Calculated properties

Q: What does DFT (PBEsol) give for cubic MgZrCo2 [Fm-3m] (+4.5% biaxial strain in the (110) plane)?
A: The cell volume per atom is 14.9 Å³/atom.

Q: What does TASK give for monoclinic PbS2O8 [C2/m] (remark: doubtful)?
A: The orientationally averaged effective hole mass (harmonic average) is 5.200 m₀.